Calculated properties

According to r2SCAN+rVV10, monoclinic LaYNi₂O₅ [Pm, #6] has an energy of mixing from La2Ni2O5 and Y2Ni2O5 in the P42/m structure of 13.05 meV/atom.